Simulation summary

Q: What does r2SCAN-D4/SMD//B3LYP-D4 give for the aqueous HF + H3PO4 etch step that breaks the Si-O bond of the SiO2 model cluster Si(OH)2F-OSi(OH)3 (3 further explicit waters, etchant at 1 mol/L, its parts already together, associative path) (remark: this method missed its lab check; in ωB97M-V/SMD it lies below a neighboring minimum, so is no barrier from that side)?
A: The Gibbs energy ΔG of the Si–O bond-breaking transition state TS3 at 25 °C referenced to infinitely separated reactants is 30.9 kJ/mol.

Q: What does r2SCAN-D4/SMD//B3LYP-D4 give for the oxidation of the Ge–Si bond in Ge(OSiH3)3-SiH3 (a cluster model of SiGe beneath its native oxide) by HO2⁻ in aqueous solution (3 further explicit waters, etchant at 1 mol/L, multistep oxidation) (remark: this method missed its lab check; in ωB97M-V/SMD it lies below a neighboring minimum, so is no barrier from that side)?
A: The Gibbs energy ΔG of the Ge–Si bond-breaking transition state TS3 at 25 °C referenced to infinitely separated reactants is -16.7 kJ/mol.

Q: What does r2SCAN-D4/SMD//B3LYP-D4 give for the breaking of the Sn-O bond in a cluster model of SnO2, Sn(OH)3-OSn(OH)3, on reaction with F⁻ in the aqueous phase (6 further explicit waters, etchant at 1 mol/L, a path on which the metal first binds the new group) (remark: this method missed its lab check; no saddle was found, so a constrained structure stands in for it; includes the metal's uptake of water; the metal may hold too few waters; forms with a further bridge, which can be much lower, were left out)?
A: The Gibbs energy ΔG of the Sn–O bond-breaking transition state TS3 at 25 °C referenced to infinitely separated reactants is -71.2 kJ/mol.

Q: What does LC-ωPBE-D3(BJ)/SMD//B3LYP-D4 give for the aqueous-phase reaction of HF, aided by H3O⁺, with the silicon nitride model compound Si(NH2)(OH)2-NHSiH3 to break the Si–N bond (3 further explicit waters, etchant at 1 mol/L, its parts already together, associative path) (remark: this method missed its lab check; no saddle was found, so a constrained structure stands in for it)?
A: The Gibbs energy ΔG of the Si–N bond-breaking transition state TS3 at 25 °C referenced to infinitely separated reactants is -48.4 kJ/mol.

Q: What does DLPNO-CCSD(T)/CBS//B3LYP-D4 plus ωB97M-V/SMD solvation give for the aqueous cleavage of the Si-H bond of Si(OSiH3)(SiH3)(OH)-H (a cluster model of silicon with oxygen) by OH⁻ (3 further explicit waters, etchant at 1 mol/L, associative path) (remark: this method missed its lab check; in ωB97M-V/SMD it lies below a neighboring minimum, so is no barrier from that side)?
A: The Gibbs energy ΔG of transition state 3 (hydrogen transfer step) with respect to infinitely separated reactants at 25 °C is 16.7 kJ/mol.

Task: estimate the LC-ωPBE-D3(BJ)/SMD//B3LYP-D4 result for the aqueous cleavage of the Si-N bond of Si(NH2)3-N(SiH3)2 (a cluster model of silicon nitride) by HF with HCl (3 further explicit waters, etchant at 1 mol/L, its parts already together, associative path) (remark: this method missed its lab check; in ωB97M-V/SMD it lies below a neighboring minimum, so is no barrier from that side).
Answer: Gibbs energy ΔG of transition state 3 (hydrogen transfer step) with respect to infinitely separated reactants at 25 °C -84.1 kJ/mol

Q: What does ωB97M-V/C-PCM//B3LYP-D4 give for the aqueous cleavage of the Si-Si bond of Si(SiH3)F2-SiH3 (a cluster model of silicon) by water (3 further explicit waters, in pure water, associative path) (remark: this method missed its lab check; in ωB97M-V/SMD it lies below a neighboring minimum, so is no barrier from that side)?
A: The Gibbs energy ΔG of transition state 3 (involving 3 hydrogen transfers) at 25 °C referenced to the reactants at infinite separation is 77.3 kJ/mol.

Task: estimate the PBE0-D3(BJ)/SMD//B3LYP-D4 result for aqueous Ti–N bond cleavage by H2O2 (O–O bond intact) in the Ti(OH)3-NHTi(OH)3 cluster model of an oxidized titanium nitride surface (3 further explicit waters, etchant at 1 mol/L, a path on which the metal first binds the new group) (remark: this method missed its lab check; in ωB97M-V/SMD it lies below a neighboring minimum, so is no barrier from that side; includes the metal's uptake of water; the metal may hold too few waters; forms with a further bridge, which can be much lower, were left out).
Answer: third transition-state free energy at 25 °C for titanium–oxygen bond formation with hydrogen transfer, referenced to infinitely separated reactants -30.7 kJ/mol

Task: estimate the LC-ωPBE-D3(BJ)/SMD//B3LYP-D4 result for the aqueous cleavage of the Ti-N bond of Ti(OH)3-NHTi(OH)3 (a cluster model of the oxidised surface of a nitride of Ti) by oxalic acid (3 further explicit waters, etchant at 1 mol/L, a path on which the metal first binds the new group) (remark: this method missed its lab check; no saddle was found, so a constrained structure stands in for it; includes the metal's uptake of water; the metal may hold too few waters; forms with a further bridge, which can be much lower, were left out).
Answer: Gibbs energy ΔG of the Ti–N bond-breaking transition state TS3 at 25 °C referenced to infinitely separated reactants -14.7 kJ/mol

Q: What does r2SCAN-D4/SMD//B3LYP-D4 give for the aqueous cleavage of the B-N bond of B(OH)2-NHBH2 (a cluster model of boron nitride) by acid hydrolysis with H3O⁺ (3 further explicit waters, etchant at 1 mol/L, associative path) (remark: this method missed its lab check; in ωB97M-V/SMD it lies below a neighboring minimum, so is no barrier from that side; probably too high, as the hydronium must stay beside the bond)?
A: The Gibbs energy of the third activated complex (breaking of the B-N bond and transfer of H) minus that of the separated reactants at 25 °C is 64.8 kJ/mol.

Q: What does PBE0-D3(BJ)/SMD//B3LYP-D4 give for the aqueous cleavage of the Si-N bond of Si(NHSiH3)2F-NHSiH3 (a cluster model of silicon nitride) by H2F3⁻ (3 further explicit waters, etchant at 1 mol/L, associative path) (remark: this method missed its lab check)?
A: The Gibbs energy ΔG of the Si–N bond-breaking transition state TS3 at 25 °C referenced to infinitely separated reactants is 22.0 kJ/mol and the product-complex free energy at 25 °C, referenced to the free reactants is -47.8 kJ/mol.

Task: estimate the LC-ωPBE-D3(BJ)/SMD//B3LYP-D4 result for the aqueous cleavage of the Si-H bond of SiH-H on an edge of a ten-atom cage cut from silicon and capped with H, as on a (100) face (a cluster model of silicon) by OH⁻ (3 further explicit waters, etchant at 1 mol/L, associative path) (remark: this method missed its lab check; in ωB97M-V/SMD it lies below a neighboring minimum, so is no barrier from that side).
Answer: Gibbs energy ΔG of transition state 3 (hydrogen transfer step) with respect to infinitely separated reactants at 25 °C 55.3 kJ/mol

Task: estimate the LC-ωPBE-D3(BJ)/SMD//B3LYP-D4 result for Nb–N bond breaking by HF2⁻(aq) in the NbO(OH)2-NHNbO(OH)2 cluster model of an oxidized Nb nitride surface (3 further explicit waters, etchant at 1 mol/L, a path on which the metal first binds the new group) (remark: this method missed its lab check; no saddle was found, so a constrained structure stands in for it; includes the metal's uptake of water; the metal may hold too few waters; forms with a further bridge, which can be much lower, were left out).
Answer: Gibbs energy ΔG of the Nb–N bond-breaking transition state TS3 at 25 °C referenced to infinitely separated reactants -77.6 kJ/mol

Task: estimate the ωB97M-V/C-PCM//B3LYP-D4 result for the breaking of the Si-Ge bond in a cluster model of SiGe, SiH3-GeH3, on reaction with F⁻ in the aqueous phase (3 further explicit waters, etchant at 1 mol/L, associative path) (remark: this method missed its lab check; no saddle was found, so a constrained structure stands in for it).
Answer: ΔG(TS3, Si–O formation) vs. separated reactants at 25 °C 53.9 kJ/mol

Q: What does ωB97M-V/SMD//B3LYP-D4 give for the Si(NHSiH3)2(OH)-NHSiH3 + N(CH3)4⁺/OH⁻ reaction in water (Si–N cleavage, silicon nitride cluster model) (3 further explicit waters, etchant at 1 mol/L, its parts already together, associative path) (remark: this method missed its lab check; in ωB97M-V/SMD it lies below a neighboring minimum, so is no barrier from that side)?
A: The Gibbs energy ΔG of the Si–N bond-breaking transition state TS3 at 25 °C referenced to infinitely separated reactants is 37.5 kJ/mol.

Task: estimate the PBE0-D3(BJ)/SMD//B3LYP-D4 result for the aqueous cleavage of the Si-O bond of SiF3-OSiH3 (a cluster model of SiO2) by water (helped by HF) (3 further explicit waters, etchant at 1 mol/L, associative path) (remark: this method missed its lab check; in ωB97M-V/SMD it lies below a neighboring minimum, so is no barrier from that side).
Answer: Gibbs energy ΔG of transition state 3 (involving 2 hydrogen transfers) at 25 °C referenced to the reactants at infinite separation 30.9 kJ/mol